First-principles data

triclinic Bi$_2$Si$_3$O$_8$Br (space group P1, #1) (far pair) was studied in r²SCAN (remark: doubtful: the cells may be in different spin or electronic states, so their differences needn't come from the stated change), where its interaction energy of the pair (negative for attraction) equals -4.895 eV.